DFT results

PET-OMAD-S+D3(BJ) (machine-learned potential) run on molybdenum diselenide (MoSe₂), sheet, bilayer, one layer rotated by 180°, Se directly above Se finished: bilayer binding energy = 0.580 J/m^2